Simulation summary

* Os$_{2}$O$_{5}$ (C2/m): PET-OMat-S (machine-learned potential) atomic volume 13.4 Å³/atom
* NaTlAg$_{2}$Te$_{2}$ (P-3m1): PET-OMAD-S (machine-learned potential) E$_{f}$ -0.30 eV/atom
* MgHg4O5 (I-4): DFT (LDA) E$_{f}$ -0.81 eV/atom
* W$_{2}$GeSi$_{3}$ (Cm): r2SCAN+SOC E$_{f}$ -0.16 eV/atom